compound	system	theory	remark	isotropic 119Sn hyperfine parameter at the most spin-polarized atom in charge state 0 [MHz]
interstitial H near the interface of amorphous Al2O3 on SnO(001)	distance 5.3 Å into SnO from interface 2, bonding: 1 O at q = +1, 2 Sn at q = -1	HSE06+D3(BJ)	one site in one model; this method missed its lab check	-4895.0